Calculated properties

formula; case; functional; remark; result
H₂(ads) → 2 H(ads) on Ru(0001) covered with 2.0 CH₂CHCHCH₂ nm⁻²; slab area 1.02 × 10⁻¹⁴ cm² per cell; rev-vdW-DF2; this method missed its lab check on clean surfaces' barriers; "reverse activation barrier from the separately adsorbed products 0.76 eV; TS energy vs. gas-phase reactant -0.37 eV; difference in gas-referenced transition-state energy between the covered and clean surfaces (covered − clean) 0.12 eV"
dissociation step CN(a) → C(a) + N(a) on Rh(111) with a pre-existing adlayer of 4.0 C atoms per nm²; slab area 1.01 × 10⁻¹⁴ cm² per cell; RPBE//rev-vdW-DF2; -; "reverse activation barrier from the separately adsorbed products 1.55 eV; difference in gas-referenced transition-state energy between the covered and clean surfaces (covered − clean) 0.77 eV"
reaction SiCl* → Cl* + Si* on Si-terminated tetragonal MoSi2(112) precovered with 4.8 Si per nm²; slab area 1.24 × 10⁻¹⁴ cm² per cell; optB88-vdW//rev-vdW-DF2; "the same calculation in rev-vdW-DF2 missed its lab check on clean surfaces' barriers; an adsorbed state may be short-lived; the barrier may be far too high, as the path may not begin at the reactant's lowest pose; the surface itself rearranges; a lower path, on which other bonds change too, may exist"; reverse activation barrier from the separately adsorbed products 1.06 eV
elementary step HCOOH* → HCO* + OH* over Mo(110) in the presence of 2.7 preadsorbed CH₂CHCH₂ species per nm²; slab area 1.12 × 10⁻¹⁴ cm² per cell; RPBE//rev-vdW-DF2; -; "reverse activation barrier from the separately adsorbed products 1.79 eV; TS energy vs. gas-phase reactant 0.04 eV; difference in gas-referenced transition-state energy between the covered and clean surfaces (covered − clean) 0.50 eV"
reaction Al(Cp)* → Al* + (Cp)* on Al-terminated θ-CuAl2(001) precovered with 10.9 Al per nm²; slab area 1.46 × 10⁻¹⁴ cm² per cell; optB88-vdW//rev-vdW-DF2; "the same calculation in rev-vdW-DF2 missed its lab check on clean surfaces' barriers; an adsorbed state may be short-lived"; reverse activation barrier from the separately adsorbed products 0.71 eV
reaction H2* → 2 H* on Al-terminated RuAl(100) precovered with 7.4 Al per nm²; slab area 1.07 × 10⁻¹⁴ cm² per cell; rev-vdW-DF2; this method missed its lab check on clean surfaces' barriers; "reverse activation barrier from the separately adsorbed products 0.67 eV; TS energy vs. gas-phase reactant 0.68 eV; difference in gas-referenced transition-state energy between the covered and clean surfaces (covered − clean) -0.12 eV"
reaction HCl* + O* → OH* + Cl* on Ni/Si-terminated NiSi(111) precovered with 10.4 O per nm²; slab area 1.16 × 10⁻¹⁴ cm² per cell; rev-vdW-DF2; "this method missed its lab check on clean surfaces' barriers; the surface itself rearranges; the layer rearranges into a lower form than its reference; an adsorbed state may be short-lived; the layer has a lower arrangement that the search missed; the layer rearranges into a higher form than its reference, and a lower one may exist; the search may have missed a lower arrangement of the layer; may include a further rebuilding of the surface; the top lies below the separated reactants or products"; reverse activation barrier from the separately adsorbed products 0.56 eV
reaction Si2H6* → 2 SiH3* on Si-terminated C54-TiSi2(111) precovered with 3.7 N(CH3)2 per nm²; slab area 1.36 × 10⁻¹⁴ cm² per cell; RPBE//rev-vdW-DF2; the layer rearranges into a higher form than its reference, and a lower one may exist; "reverse activation barrier from the separately adsorbed products 0.70 eV; TS energy vs. gas-phase reactant 1.86 eV"
reaction Co(Cp)* → Co(cyclo[CCHCHCHCH])* + H* on Co/Si-terminated CoSi(100) precovered with 13.7 Si per nm²; slab area 1.17 × 10⁻¹⁴ cm² per cell; r2SCAN+rVV10//rev-vdW-DF2; "the same calculation in rev-vdW-DF2 missed its lab check on clean surfaces' barriers; the surface itself rearranges; the slab's lower magnetic state isn't used"; "reverse activation barrier from the separately adsorbed products 2.18 eV; difference in gas-referenced transition-state energy between the covered and clean surfaces (covered − clean) 1.20 eV"
dissociation of adsorbed H₂ into 2 adsorbed H atoms on Ir(111) at an EtCp coverage of 2.5 nm⁻²; slab area 1.61 × 10⁻¹⁴ cm² per cell; optB88-vdW//rev-vdW-DF2; "the same calculation in rev-vdW-DF2 missed its lab check on clean surfaces' barriers; the saddle is mainly another motion than the bond's breaking"; "reverse activation barrier from the separately adsorbed products 1.13 eV; TS energy vs. gas-phase reactant 0.36 eV"
reaction Sc(cyclo[CCHCHCHCH])* → Sc* + cyclo[CCHCHCHCH]* on Al/Sc-terminated Al3Sc(111) precovered with 13.8 Al per nm²; slab area 1.16 × 10⁻¹⁴ cm² per cell; rev-vdW-DF2; "this method missed its lab check on clean surfaces' barriers; DFT didn't follow the whole path"; "reverse activation barrier from the separately adsorbed products 0.41 eV; difference in gas-referenced transition-state energy between the covered and clean surfaces (covered − clean) 0.75 eV"
SiH₄* → SiH₃* + H* on Si-terminated CoSi₂(111) with 16.1 Si/nm² preadsorbed; slab area 1.12 × 10⁻¹⁴ cm² per cell; RPBE//rev-vdW-DF2; -; "reverse activation barrier from the separately adsorbed products 1.52 eV; TS energy vs. gas-phase reactant 0.86 eV"